Calculated properties

| Formula | Case | Functional | Remark | Energy change on ligand uptake [eV] |
|---|---|---|---|---|
| SnF₄ (001) | reaction SnCl* + F* + HCl(g) → SnCl2* + HF(g) at a top Sn atom (originally bonded to 6 F), 1.65 nm^2 surface supercell | RPBE//r²SCAN+rVV10 | not checked against measurements; a state may be metastable | 0.40 |
| HfF₄ (100) | reaction Hf(CF3COO)2* + F* + CF3COOH(g) → Hf(CF3COO)3* + HF(g) at a top Hf atom (originally bonded to 6 F), 1.52 nm^2 surface supercell | ωB97M-V//r²SCAN+rVV10 | not checked against measurements | -0.58 |